{"formula": "bcc Mo(110)/B/bcc Mo(110) junction with 3.6 B atoms per nm²", "case": "listed in order from bottom to top, close-packed rows aligned in plane", "xc": "LAK + Landauer transport", "remark": "the same calculation in r2SCAN missed its lab check on sharp joins of pure metals; an idealized interface", "specific resistance [fΩ m²]": 0.294, "mean electron reflection probability [%]": 24.7, "Landauer conductance per area [×10¹⁵ S/m²]": 0.8403}
{"formula": "a-InGaZnO4 model prepared by cooling at 270 K/ps", "case": "O atom (bonded to 1 In and 2 Zn; 2.59 Å from the defect) at interstitial H (charge -1; as H on metal; nearest metals In at 1.8 Å, Zn at 2.1 Å, In at 2.8 Å, Ga at 3.1 Å and Zn at 3.3 Å)", "xc": "r2SCAN meta-GGA", "remark": "not checked against measurements; a learned potential made the glass; usually not the lowest form at this charge; includes a lasting rearrangement of the glass; without the cell's charged background, about 0.2 eV higher per unit of positive charge; with the core hole its sign may differ", "initial-state O 1s binding-energy shift (relative to its element's mean in the defect-free film) [eV]": -0.44, "initial-state O 1s binding-energy shift (relative to the same atom without the defect) [eV]": -0.24}